Computed values

HSE run on Si dangling bond (backed by three Si) near the interface of HfO2/SiO2 on Si(001) (model 2), at a depth of 0.8 Å in Si, measured from interface 1 between its upper (001) face and SiO2 (remark: one site in one model; shallow levels aren't counted) finished: stable charge state q for EF = EV (Si) = 1 e, thermodynamically stable charge state for EF at the Si CBM = -1 e
TASK run on near-interface H interstitial in Si4O5N2/Si(001), amorphous Si4O5N2 layer, 0.5 Å away from interface 1, bonded to 1 silicon atom(s) when the charge is +1 and 1 when it is -1 (remark: one site in one model; shallow levels aren't counted; includes a wider rearrangement of the stack) finished: stable charge state q for EF = EV (Si) = 1 e, thermodynamically stable charge state for EF at the Si CBM = -1 e